Computed values

Formula & Symmetry & System & Theory & Remark & Result \\
\hline
NiPd$_{2}$CoFe$_{4}$ & I4/mmm & (001) biaxial strain, ε = +2.4% & r²SCAN & - & D(E) averaged from about 0.2 eV below to about 0.2 eV above E$_{F}$ 0.824 states/eV per atom; spin polarization ratio near the Fermi energy -71.55 %; largest local spin magnetic moment μ$_{spin}$ 3.200 μ_B; orbital part of the moment on the most strongly magnetic element 0.062 μ_B; E(ε) − E(0) 5.536 meV/atom; average of the two in-plane principal stresses (tension taken as positive) 3.067 GPa \\
PtNi$_{2}$Ti & P4/mmm & (001) biaxial strain, ε = -3% & rSCAN & doubtful: the average over energy may be far from the value at the Fermi level itself, and can even change the other way & D(E) averaged from about 0.2 eV below to about 0.2 eV above E$_{F}$ 0.224 states/eV per atom \\
Ag6Cu & C2/m & - & vdW-DF2 & doubtful & D(E) averaged from about 0.2 eV below to about 0.2 eV above E$_{F}$ 0.248 states/eV per atom \\
Ir2Pt7 & P-31m & - & r2SCAN+rVV10 & - & D(E) averaged from about 0.2 eV below to about 0.2 eV above E$_{F}$ 1.560 states/eV per atom \\
La4PdPS2 & P2/m & - & HSE06 & - & D(E) averaged from about 0.2 eV below to about 0.2 eV above E$_{F}$ 0.402 states/eV per atom \\
Nb$_{3}$B$_{4}$ & Immm & under biaxial strain of +2.4% in the (010) plane, other dimensions fixed & v2-sregTM & - & D(E) averaged from about 0.2 eV below to about 0.2 eV above E$_{F}$ 0.305 states/eV per atom \\
MoV$_{2}$O$_{6}$ & P$\bar{3}$1m & (0001) biaxial strain, ε = +2.4% & r²SCAN & - & D(E) averaged from about 0.2 eV below to about 0.2 eV above E$_{F}$ 0.310 states/eV per atom; spin polarization ratio near the Fermi energy 100 %; largest local spin magnetic moment μ$_{spin}$ 1.496 μ_B; E(ε) − E(0) 12.70 meV/atom; average of the two in-plane principal stresses (tension taken as positive) 8.610 GPa \\
Hg$_{2}$U & P6/mmm & under biaxial strain of +3.6% in the (0001) plane, other dimensions fixed & LDA & - & D(E) averaged from about 0.2 eV below to about 0.2 eV above E$_{F}$ 1.884 states/eV per atom; mean carrier speed at the Fermi energy 1.730 10⁵ m/s; spin polarization ratio near the Fermi energy 62.73 %; largest local spin magnetic moment μ$_{spin}$ 2.568 μ_B \\
CdIn$_{2}$Zr$_{5}$ & I4/mmm & - & PBEsol & - & D(E) averaged from about 0.2 eV below to about 0.2 eV above E$_{F}$ 0.791 states/eV per atom \\
SnRh$_{2}$Np$_{2}$ & P4/mbm & uniaxial ε_[001] = +3%, ε$_{⊥}$ = 0 & PBEsol & - & D(E) averaged from about 0.2 eV below to about 0.2 eV above E$_{F}$ 2.856 states/eV per atom; spin polarization ratio near the Fermi energy 80.20 %; largest local spin magnetic moment μ$_{spin}$ 3.391 μ_B; E(ε) − E(0) 8.913 meV/atom; longitudinal stress in uniaxial tension (+) or compression (−) 4.624 GPa \\
In$_{3}$MgBa & I$\bar{4}$m2 & ε_[100] = +0.75%, uniaxial & HSE06 & - & D(E) averaged from about 0.2 eV below to about 0.2 eV above E$_{F}$ 0.267 states/eV per atom \\
CdRuBa$_{2}$O$_{6}$ & Fm$\bar{3}$m & using the Ba$_{2}$RuZnO$_{6}$ cell parameters & BEEF-vdW & - & D(E) averaged from about 0.2 eV below to about 0.2 eV above E$_{F}$ 0.531 states/eV per atom; spin polarization ratio near the Fermi energy 99.61 %; largest local spin magnetic moment μ$_{spin}$ 1.280 μ_B \\
SnIn$_{2}$Au$_{2}$ & P$\bar{3}$m1 & - & WC+SOC & doubtful: the k-mesh, or the interpolation on it, may be too coarse & D(E) averaged from about 0.2 eV below to about 0.2 eV above E$_{F}$ 0.392 states/eV per atom \\
CoAgRu & P3m1 & - & TM & - & D(E) averaged from about 0.2 eV below to about 0.2 eV above E$_{F}$ 0.850 states/eV per atom; spin polarization ratio near the Fermi energy -18.33 %; largest local spin magnetic moment μ$_{spin}$ 1.870 μ_B \\
Bi$_{2}$InSe$_{4}$ & R$\bar{3}$m & - & r2SCAN+rVV10 & - & D(E) averaged from about 0.2 eV below to about 0.2 eV above E$_{F}$ 0.619 states/eV per atom; G$_{VRH}$ 13.13 GPa; aggregate Young's modulus Y (VRH) 35.19 GPa; elastic stiffness constant C$_{11}$ 60.99 GPa; elastic stiffness constant C$_{12}$ 32.30 GPa; elastic stiffness constant C$_{13}$ 27.45 GPa \\
SnCuAg$_{2}$Se$_{4}$ & I$\bar{4}$ & - & PBEsol & - & D(E) averaged from about 0.2 eV below to about 0.2 eV above E$_{F}$ 0.560 states/eV per atom \\
NiNb$_{2}$ & P4/nmm & - & PBEsol & - & D(E) averaged from about 0.2 eV below to about 0.2 eV above E$_{F}$ 0.966 states/eV per atom \\
Rh$_{3}$TiCa$_{2}$ & R$\bar{3}$m & - & PBEsol & - & D(E) averaged from about 0.2 eV below to about 0.2 eV above E$_{F}$ 0.793 states/eV per atom \\
Ti$_{2}$SrEuO$_{6}$ & I$\bar{4}$2m & - & r²SCAN & doubtful: the cells may be in different spin or electronic states, so their differences needn't come from the stated change & D(E) averaged from about 0.2 eV below to about 0.2 eV above E$_{F}$ 0.788 states/eV per atom; spin polarization ratio near the Fermi energy 85.06 % \\
Al$_{4}$Ga$_{2}$AuLa & P4/mmm & - & r²SCAN & - & D(E) averaged from about 0.2 eV below to about 0.2 eV above E$_{F}$ 0.222 states/eV per atom; G$_{VRH}$ 45.93 GPa; aggregate Young's modulus Y (VRH) 117.8 GPa; elastic stiffness constant C$_{11}$ 129.0 GPa; elastic stiffness constant C$_{12}$ 64.14 GPa; elastic stiffness constant C$_{13}$ 70.14 GPa \\
RuCoSi & P4/nmm & +3% biaxial strain in the (001) plane & r²SCAN & - & D(E) averaged from about 0.2 eV below to about 0.2 eV above E$_{F}$ 0.765 states/eV per atom; spin polarization ratio near the Fermi energy 16.15 %; largest local spin magnetic moment μ$_{spin}$ 0.882 μ_B \\
HfU$_{2}$ & P6/mmm & - & r²SCAN & - & D(E) averaged from about 0.2 eV below to about 0.2 eV above E$_{F}$ 1.557 states/eV per atom; mean carrier speed at the Fermi energy 2.267 10⁵ m/s \\
HgSn$_{4}$SeTe$_{4}$ & I4mm & +4.5% [110]/[001] shear strain & HSE06 & - & D(E) averaged from about 0.2 eV below to about 0.2 eV above E$_{F}$ 0.220 states/eV per atom \\
Sn$_{4}$InNi$_{2}$Au & P$\bar{3}$m1 & - & PBEsol & - & D(E) averaged from about 0.2 eV below to about 0.2 eV above E$_{F}$ 0.410 states/eV per atom \\